Calculated properties

Formula & Symmetry & Case & Functional & Result \\
\hline
YZr2N3 & P-3m1 & - & MACE-MPA-0 (machine-learned potential) & B$_{0}$ 212 GPa \\
Ti3InN & Pm-3m & +1.5% uniaxial strain along [001] & SCAN & volume per atom 14.5 Å³ per atom \\
tetragonal GaCdMg$_{2}$Ba & I4mm, tetragonal & - & DFT-r2SCAN & out-of-plane (c-axis) ρλ product 15.76 10⁻¹⁶ Ω m² \\
tetragonal CuRh & I4$_{1}$/amd, tetragonal & - & SevenNet-l3i5 (machine-learned potential) & single-crystal elastic constant C11 201.3 GPa; single-crystal elastic constant C12 223.4 GPa; single-crystal elastic constant C13 163.6 GPa; single-crystal elastic constant C33 215.3 GPa; single-crystal elastic constant C44 44.94 GPa \\